{"formula": "Li2BaPa2O7", "sg": "I4/mmm", "xc": "r2SCAN", "electrons per atom (filled shells, Ba 5p)": 5.9, "band centre from the valence band top (filled shells, Ba 5p) [eV]": -11.15, "electrons per atom (filled shells, Pa 6d)": 1.7, "band centre from the valence band top (filled shells, Pa 6d) [eV]": -3.05, "electrons per atom (filled shells, Pa 5f)": 1.5, "band centre from the valence band top (filled shells, Pa 5f) [eV]": -1.77}